Simulation summary

RhTaMoO7 in No. 186; r2SCAN+rVV10; ΔE_f -2.0 eV/atom
Pt3S2 in No. 155; r2SCAN+rVV10; ΔE_f 0.0 eV/atom